DFT results

r2SCAN-D4//ωB97X-D3(BJ) predicts that dissociative electron attachment to gas-phase SeCl2 yielding SeCl⁻ + Cl (remark: not checked against measurements) has a thermochemical threshold energy at 0 K of 0.18 eV.

ωB97M-V//ωB97X-D3(BJ) gives dissociative ionization of gaseous Nb(OH)2 by electron impact to give Nb(OH) + OH⁺ + 2 e⁻ (remark: not checked against measurements) a thermochemical threshold energy at 0 K of 18.49 eV.

CCSD(T)//ωB97X-D3(BJ) gives the gas-phase dissociative electron attachment e⁻ + B(allyl)Me2 → B(allyl)Me + CH3⁻ (remark: not checked against measurements) a thermochemical threshold energy at 0 K of 3.66 eV.

PBE0-D3(BJ)//ωB97X-D3(BJ) gives the gas-phase dissociative ionization e⁻ + Ge(hmds) → Ge⁺ + hmds + 2 e⁻ (hmds: bis(trimethylsilyl)amido) (remark: not checked against measurements) a thermochemical threshold energy at 0 K of 11.56 eV.

B2GP-PLYP-D3(BJ)//ωB97X-D3(BJ) predicts that the gas-phase dissociative electron attachment e⁻ + InCl(NMe2) → In(NMe2)⁻ + Cl (remark: not checked against measurements) has a thermochemical threshold energy at 0 K of 2.27 eV.

B2GP-PLYP-D3(BJ)//ωB97X-D3(BJ) gives dissociative electron attachment to gas-phase PtO3 yielding PtO2⁻ + O (remark: not checked against measurements) a thermochemical threshold energy at 0 K of -0.35 eV.

ωB97M-V//ωB97X-D3(BJ) gives the gas-phase dissociative ionization e⁻ + SiH(NsBu2) → Si(NsBu2)⁺ + H + 2 e⁻ (remark: not checked against measurements) a thermochemical threshold energy at 0 K of 8.88 eV.

CCSD(T)//ωB97X-D3(BJ) gives the gas-phase ion-pair formation e⁻ + GaH2Cl → GaH2⁺ + Cl⁻ + e⁻ (remark: not checked against measurements) a thermochemical threshold energy at 0 K of 8.04 eV.